Within r2SCAN with HSE06 band edges, a magnesium-on-tin antisite in β-NaFeO2-type magnesium tin nitride is found to have a double acceptor level (-/2-) above Ev of 1.45 eV and a double acceptor level (-/2-) below Ec of 0.82 eV.

Within HSE06, an oxygen vacancy complexed with a lithium atom occupying a beryllium lattice site in wurtzite beryllium oxide (remark: Li_Be–v_O(-3) is lower with its parts further apart) is found to have a transition level (-/3-) above Ev of 9.06 eV and a transition level (-/3-) below Ec of 0.52 eV.

Within r2SCAN with HSE06 band edges, a fluorine-on-oxygen antisite in FNa₅O₁₆Pr₄Si₄ (I4̄) (8g (0.2, 0.77, 0.05)) (remark: 4f levels left out) is found to have a transition level (+/-) above Ev of 5.01 eV and a transition level (+/-) below Ec of 1.23 eV.

Sb on Ge's site in ZnGa2GeN4 (I-42m) was studied in HSE06, where its donor level (+/0) above Ev equals 2.96 eV and its donor level (+/0) below Ec equals 0.03 eV.

As vacancy in K3Al2As3 (P21/m) (site 2e at 0.67 0.25 0.26) was studied in DD-RSH-CAM (remark: further charges may be stable), where its triple donor level (3+/2+) above Ev equals 0.04 eV, its triple donor level (3+/2+) below Ec equals 2.43 eV, its double donor level (2+/+) above Ev equals 0.28 eV, its double donor level (2+/+) below Ec equals 2.20 eV, its transition level (+/-) above Ev equals 1.90 eV and its transition level (+/-) below Ec equals 0.58 eV.

Within HSE06, Si vacancy in bridgmanite (MgSiO3) (Pnma) is found to have a transition level (3-/4-) above Ev of 2.13 eV and a transition level (3-/4-) below Ec of 5.81 eV.

Within HSE06, a sulfur vacancy in wurtz-stannite copper zinc silicon sulfide (Wyckoff site 4b, x = 0.24, y = 0.83, z = 0.87) (remark: further charges may be stable) is found to have a transition level (2+/0) above Ev of 0.30 eV, a transition level (2+/0) below Ec of 2.36 eV, an acceptor level (0/-) above Ev of 1.66 eV, an acceptor level (0/-) below Ec of 1.01 eV, a double acceptor level (-/2-) above Ev of 2.03 eV and a double acceptor level (-/2-) below Ec of 0.64 eV.

Within r2SCAN+rVV10 with HSE06 band edges, As on Se's site in HfSe3 (P21/m) (site 2e at 0.61 0.25 0.83) is found to have a donor level (+/0) above Ev of 0.05 eV, a donor level (+/0) below Ec of 0.90 eV, an acceptor level (0/-) above Ev of 0.52 eV and an acceptor level (0/-) below Ec of 0.43 eV.

A chlorine interstitial in CCl₂N₂Sr₂ (C2/m) was studied in r2SCAN with HSE06 band edges (remark: further charges may be stable), where its acceptor level (0/-) above Ev equals 1.14 eV and its acceptor level (0/-) below Ec equals 4.32 eV.

An iron atom occupying a titanium lattice site in barium dititanate (BaTi₂O₅) (Pnma) (4c (0.27, 0.25, 0.9)) was studied in HSE06, where its donor level (+/0) above Ev equals 0.91 eV, its donor level (+/0) below Ec equals 3.63 eV, its acceptor level (0/-) above Ev equals 1.67 eV, its acceptor level (0/-) below Ec equals 2.86 eV, its double acceptor level (-/2-) above Ev equals 4.20 eV and its double acceptor level (-/2-) below Ec equals 0.33 eV.

Within HSE06, a silicon atom occupying a hafnium lattice site in ordered Hf₀.₅Zr₀.₅O₂ (Pc) (ordered arrangement of the alloy atoms) is found to have a donor level (+/0) above Ev of 1.02 eV, a donor level (+/0) below Ec of 4.56 eV, an acceptor level (0/-) above Ev of 4.92 eV and an acceptor level (0/-) below Ec of 0.66 eV.

Within HSE06, a lanthanum vacancy in GaLa₃O₆ (Cmc2₁) (Wyckoff site 8b, x = 0.19, y = 0.39, z = 0.04) is found to have a triple donor level (3+/2+) above Ev of 0.37 eV, a triple donor level (3+/2+) below Ec of 5.11 eV, a double donor level (2+/+) above Ev of 0.66 eV, a double donor level (2+/+) below Ec of 4.82 eV, a donor level (+/0) above Ev of 1.21 eV and a donor level (+/0) below Ec of 4.27 eV.

Within HSE06, a fluorine atom occupying an oxygen lattice site in Ca₂O₄Ti (Pnma) (on the 8d position, fractional coordinates 0.16, 0.54, 0.28) is found to have a donor level (+/0) above Ev of 4.38 eV, a donor level (+/0) below Ec of 1.45 eV, an acceptor level (0/-) above Ev of 5.53 eV and an acceptor level (0/-) below Ec of 0.30 eV.

A lanthanum atom occupying a barium lattice site in double perovskite Ba₂NbO₆Tm was studied in HSE06 (remark: further charges may be stable; 4f levels left out), where its donor level (+/0) above Ev equals 4.17 eV and its donor level (+/0) below Ec equals 0.32 eV.

Within HSE06, an oxygen vacancy in antifluorite lithium oxide (remark: further charges may be stable) is found to have a double donor level (2+/+) above Ev of 2.13 eV, a double donor level (2+/+) below Ec of 4.52 eV, a donor level (+/0) above Ev of 3.70 eV and a donor level (+/0) below Ec of 2.96 eV.

Within HSE06, a chromium atom occupying a lithium lattice site in octalithium plumbate (Li₈PbO₆) (R3̄) is found to have a donor level (+/0) above Ev of 3.08 eV, a donor level (+/0) below Ec of 1.00 eV, an acceptor level (0/-) above Ev of 3.13 eV, an acceptor level (0/-) below Ec of 0.96 eV, a transition level (-/3-) above Ev of 3.91 eV and a transition level (-/3-) below Ec of 0.17 eV.